Simulation summary

DD-RSH-CAM run on YAG (Y3Al5O12) (space group Ia-3d), interstitial Au (remark: a lower state may be missing; the carriers may be the host's own; a charge may not be stable; a further charge may be stable; this method missed its lab check) finished: highest stable charge = 5 e
HSE06 run on orthorhombic Sb₂S₃, substitutional Sc impurity at the Sb site, 4c site, 5-fold coordinated by sulfur, average site–S distance 2.70 Å (remark: a further charge may be stable) finished: highest stable charge = 2 e, lowest stable charge = -2 e
DD-RSH-CAM run on cubic Dy₂O₃, substitutional Ru impurity at the Dy site, 8a site, CN = 6 (O), d_avg = 2.28 Å (remark: the carriers may be the host's own; a charge may not be stable) finished: highest stable charge = 4 e
r2SCAN with HSE06 band edges run on ferroelectric orthorhombic ZrO₂, Fe interstitial defect (remark: a lower state may be missing; a further charge may be stable; the carriers may be the host's own; a charge may not be stable) finished: highest stable charge = 5 e
DD-RSH-CAM run on zinc blende ZnS (space group F4̄3m), substitutional Sc impurity at the Zn site (remark: a further charge may be stable; this method missed its lab check) finished: highest stable charge = 1 e, lowest stable charge = 0.00 e
DD-RSH-CAM run on Ga₃AlP₄ (space group P4̄3m), substitutional Ni impurity at the Al site, ordered alloy (remark: this method missed its lab check) finished: highest stable charge = 0.00 e, lowest stable charge = -1 e
DD-RSH-CAM run on orthorhombic Sb2Se3 (space group Pnma), Ba on Sb's site, on the 4c site with 6 Se neighbours at a mean 2.95 Å (remark: this method missed its lab check) finished: highest stable charge = 1 e, lowest stable charge = -1 e
r2SCAN+rVV10 with HSE06 band edges run on MgZnSe₂ (space group P4̄m2), substitutional Br impurity at the Se site, ordered alloy (remark: this method missed its lab check) finished: highest stable charge = 1 e, lowest stable charge = 0.00 e
DD-RSH-CAM run on zinc-blende ZnSe (space group F-43m), Ge on Se's site (remark: a further charge may be stable) finished: highest stable charge = 4 e
DD-RSH-CAM run on HfSiO₄ (space group I4₁/amd), substitutional Cu impurity at the Si site (remark: this method missed its lab check) finished: highest stable charge = 1 e, lowest stable charge = -3 e
DD-RSH-CAM run on wurtzite InN (space group P6₃mc), substitutional Nb impurity at the In site (remark: a further charge may be stable; this method missed its lab check) finished: highest stable charge = 2 e, lowest stable charge = 0.00 e
r2SCAN+rVV10 with HSE06 band edges run on GaAlSb₂ (space group P4̄m2), Si interstitial defect, ordered alloy (remark: a lower state may be missing) finished: highest stable charge = 2 e, lowest stable charge = -1 e
DD-RSH-CAM run on cubic ZnTe, substitutional Er impurity at the Zn site (remark: the carriers may be the host's own; this method missed its lab check) finished: highest stable charge = 1 e
r2SCAN with HSE06 band edges run on m-HfO₂, substitutional Sr impurity at the Hf site (remark: a further charge may be stable) finished: highest stable charge = 0.00 e
r2SCAN+rVV10 with HSE06 band edges run on zinc blende GaSb (space group F4̄3m), substitutional Rh impurity at the Ga site (remark: a lower state may be missing) finished: highest stable charge = 0.00 e
r2SCAN with HSE06 band edges run on cubic SrTiO₃ (space group Pm3̄m), substitutional Gd impurity at the Ti site (remark: this method missed its lab check) finished: highest stable charge = 1 e, lowest stable charge = -1 e
DD-RSH-CAM run on cubic BAs (space group F4̄3m), substitutional Er impurity at the B site (remark: a charge may not be stable) finished: highest stable charge = 2 e
r2SCAN with HSE06 band edges run on MgZnO2 (space group Pmc21), In on Mg's site, an ordered alloy (remark: a further charge may be stable; this method missed its lab check) finished: highest stable charge = 1 e, lowest stable charge = 0.00 e
HSE06 run on cubic Sc₂O₃ (space group Ia3̄), substitutional Sr impurity at the Sc site, 8a site, CN = 6 (O), d_avg = 2.12 Å (remark: not checked against measurements) finished: highest stable charge = 1 e
DD-RSH-CAM run on In₃AlAs₄ (space group P4̄3m), K interstitial defect, ordered alloy (remark: a lower state may be missing; this method missed its lab check) finished: highest stable charge = 1 e, lowest stable charge = 0.00 e
r2SCAN with HSE06 band edges run on ordered inverse spinel Zn₂SnO₄ (space group P4₁22), substitutional Pt impurity at the Sn site (remark: a charge may not be stable; the carriers may be the host's own) finished: highest stable charge = 2 e
DD-RSH-CAM run on Al4Sb3As (space group P-43m), Ge on As's site, an ordered alloy (remark: this method missed its lab check) finished: highest stable charge = 0.00 e, lowest stable charge = -1 e
HSE06 run on α-Bi₂Te₃, O interstitial defect (remark: a lower state may be missing; a further charge may be stable; a charge may not be stable; this method missed its lab check) finished: highest stable charge = 0.00 e, lowest stable charge = -2 e
r2SCAN with HSE06 band edges run on ferroelectric LiNbO₃ (space group R3c), substitutional Cu impurity at the Nb site (remark: a further charge may be stable; this method missed its lab check) finished: highest stable charge = 3 e, lowest stable charge = -4 e
HSE06 run on cubic CdTe, substitutional Bi impurity at the Cd site (remark: a further charge may be stable) finished: highest stable charge = 1 e, lowest stable charge = 0.00 e
r2SCAN+rVV10 with HSE06 band edges run on BiSbTe3 (space group P2/m), P on Te's site, an ordered alloy, on the 2n site with 1 Sb + 2 Bi neighbours at a mean 3.04 Å (remark: this method missed its lab check) finished: highest stable charge = 0.00 e, lowest stable charge = -1 e
DD-RSH-CAM run on GaAl₃P₄ (space group P4̄3m), As interstitial defect, ordered alloy (remark: a charge may not be stable; a lower state may be missing; the guest may have taken a host atom's site; a further charge may be stable; this method missed its lab check) finished: highest stable charge = 4 e
DD-RSH-CAM run on MgZn₃Se₄ (space group P4̄3m), substitutional P impurity at the Mg site, ordered alloy (remark: a further charge may be stable) finished: highest stable charge = 3 e
r2SCAN with HSE06 band edges run on MgZn₇Se₈ (space group F4̄3m), substitutional B impurity at the Zn site, ordered alloy, 24g Wyckoff site, 4-fold Se coordination, average bond length 2.46 Å (remark: this method missed its lab check) finished: highest stable charge = 1 e, lowest stable charge = 0.00 e
HSE06 run on InAl₇N₈ (space group Cm), substitutional Re impurity at the In site, ordered alloy (remark: a charge may not be stable) finished: highest stable charge = 4 e
DD-RSH-CAM run on ZnInGaO₄ (space group R3m), substitutional La impurity at the Ga site (remark: the carriers may be the host's own; a charge may not be stable) finished: highest stable charge = 2 e
HSE06 run on tetragonal MgF₂, substitutional C impurity at the Mg site finished: highest stable charge = 2 e, lowest stable charge = -2 e